the Ga vacancy-H complex in the near-interface region of Al2O3 on (0001) GaN (3.4 Å deep in GaN, interface 1, Ga-face (0001) GaN/Al2O3) was studied in DFT (r2SCAN) (remark: one site in one model; the defect moves or rebonds away from this site; this method missed its lab check), where its relaxed N-H bond length, charge +3 equals 1.039 Å, its harmonic N-H stretch wavenumber, charge state +3 equals 2959 cm⁻¹, its anharmonic N–H stretching frequency, charge state +3 equals 2558 cm⁻¹, its harmonic ω(N-D) at charge state +3 equals 2162 cm⁻¹ and its anharmonic N-D LVM wavenumber, q = +3 equals 1958 cm⁻¹. a Ga vacancy with added 2 H near the interface of Al2SiO5 on GaN(0001) (3.5 Å into the GaN from interface 1, the Ga face, (0001), of GaN against Al2SiO5) was studied in DFT (r2SCAN) (remark: one site in one model; this method missed its lab check), where its relaxed N-H bond length, charge -1 equals 1.026 Å, its harmonic N-H stretch wavenumber, charge state -1 equals 3342 cm⁻¹, its anharmonic N–H stretching frequency, charge state -1 equals 3170 cm⁻¹, its harmonic ω(N-D) at charge state -1 equals 2442 cm⁻¹ and its anharmonic N-D LVM wavenumber, q = -1 equals 2350 cm⁻¹.